crystal & symmetry & system & theory & remark & result \\
\hline
TaHgS$_2$ (11-20) surface & R-3m & 9.9 Å thick film & GGA-PBEsol & - & mean distance to the nearest neighbour 2.485 Å; distance between the film's outermost nuclei 8.908 Å; shortest distance between two atoms 2.267 Å \\
ZrCuSiAs & P4/nmm & gallium-on-silicon substitution, x_Ga = 25% & WC & - & density of states within about 0.4 eV of the Fermi level 0.215 states/eV per atom \\
SnSi$_4$Ge$_5$ & I-4 & boron-on-silicon substitution, x_B = 25% & rSCAN & - & calculated widest gap near the Fermi level 0.483 eV; calculated gap between filled and empty levels 0.000 eV \\
CdCl2-type cobalt(II) chloride & - & 2D sheet, 4-layer stack & LDA & - & largest spin moment on one atom 2.450 μB \\
mercuric telluride (100) surface & I-4m2 & 14.7 Å thick film & GGA-PBEsol & - & surface energy 0.19 J/m² \\
Ga$_4$AlP$_4$As & Imm2 & - & PET-OMat-S (machine-learned potential) & without LO-TO splitting & highest zone-center phonon frequency 426 cm⁻¹ \\
WMo2Si6 & C222 & - & HSE & - & calculated smallest direct gap 1.067 eV \\
CuAl$_2$S$_4$ & - & neutral copper monovacancy in a sheet, 28-atom simulation cell & GGA-PBEsol & doubtful: a reported test of magnetic order or of stability may not show what is said of it & work function 5.35 eV \\